Computed values

crystal	space group	system	functional	result
Ta4NiCo	I422	-	HSE06 hybrid DFT	wavenumber of the lowest-lying optical phonon at the Brillouin zone centre (negative if imaginary) -36.48 1/cm
orthorhombic Ru3CuAl4 intermetallic	Pmmm	-	r2SCAN meta-GGA	near-Fermi-level density of states (DOS, window half-width ≈ 0.2 eV) 0.228 states/eV per atom
monoclinic CaCuO2 (calcium copper oxide)	C2/m	keeping the CaAuO2 lattice	DFT (PBEsol)	maximum zone-centre phonon frequency ω_max of the modelled cell 571.0 1/cm
tetragonal Sr2CuO4 (strontium copper oxide)	I4/mmm	at 8 gigapascals	r2SCAN meta-GGA	computed bandgap energy 0.00 eV